Crystal, Space group, Case, Theory, Remark, Result, measured
BeZn3TeS3, R3m, Cm order with 50% unlike pairs, r2SCAN meta-GGA, -, calculated electronic band gap 1.98 eV, -
rhombohedral CoGaF6, R-3, -, r²SCAN+SOC, doubtful: so small a gap may close between the k-points, calculated electronic band gap 0.03 eV, -
monoclinic AlCu2AuMg4, C2/m, -, PET-OMat-S (machine-learned potential), doubtful, formation energy per atom -0.20 eV per atom, -
tetragonal Ir3ZrY2, P4/mmm, +1% (001) biaxial strain, v2-sregTM, doubtful, electronic density of states near the Fermi level (within about 0.2 eV) 0.557 states/eV per atom, -
rhombohedral Ga3Ni4Mg, R-3m, -, vdW-DF-cx, doubtful: it includes the strain energy of another functional's geometry, formation energy per atom -0.35 eV per atom, -
LaCoGe, I41md, -, SevenNet-l3i5 (machine-learned potential), -, second-order elastic constant C44 13.11 GPa; isotropic Poisson ratio (VRH) 0.423; longitudinal sound speed in the polycrystalline material 3.965 km s⁻¹; transverse acoustic velocity v_T in polycrystalline form 1.450 km s⁻¹; Debye temperature from elastic constants 177.4 K, -
pyrochlore bismuth tin oxide, Fd-3m, -, M08-SO, -, E_onset (α = 10 μm⁻¹) 7.137 eV; reflectance at 589 nm 11.32 %; refractive index at 589 nm 2.014; 589 nm extinction coefficient 0.000; refractive index at 193 nm 2.511; 193 nm extinction coefficient 0.000, -
cubic FeGaV6, Pm-3, -, MVS, -, electronic density of states near the Fermi level (within about 0.2 eV) 0.850 states/eV per atom, -
cubic ferric fluoride, Pm-3m, spin spiral with a rotation angle of 90°, DFT (PBEsol), -, largest atomic spin magnetic moment 3.822 μ_B; energy difference E − E(ferromagnetic start) -53.04 meV per Fe atom, "FeF3 (pyrochlore, Fd-3m): ordered moment = 3.32 μB (for Fe, neutron diffraction)"
monoclinic Al2Ni3Co3Nb4, Pm, -, r2SCAN meta-GGA, -, cell volume per atom 13.1 A^3/atom, -
trigonal B3Al3As2Sb4, P3m1, -, PET-OMAD-S (machine-learned potential), -, cell volume per atom 21.3 A^3/atom, -
HfCr2N, Amm2, -, PET-OMat-S (machine-learned potential), -, energy relative to the Cmmm ordering 194.3 meV per atom, -
VW8, I4/mmm, +1.8% shear strain between [100] and [001], BEEF-vdW, -, electronic density of states near the Fermi level (within about 0.2 eV) 0.408 states/eV per atom; energy difference ΔE with respect to the unstrained lattice 2.131 meV per atom; shearing stress (τ) 2.403 GPa, -
triclinic C8H10N14O4, P-1, +2% (001) biaxial strain, rVV10, -, harmonic mean of the directional hole effective masses 2.414 m_e; energy difference ΔE with respect to the unstrained lattice 0.721 meV per atom; average in-plane stress (σ_xx + σ_yy)/2 (tensile > 0) 0.524 GPa, -
orthorhombic Cu2GeSSe2, Cmc21, -, r2SCAN meta-GGA, -, electron band mass 0.07 m_e, -
orthorhombic Al3PtMn2, Pmmm, spin spiral with a rotation angle of 90°, r2SCAN meta-GGA, doubtful: it relaxed to a cell whose proportions differ from the given one's by over 8%, cell volume per atom 13.9 A^3/atom, -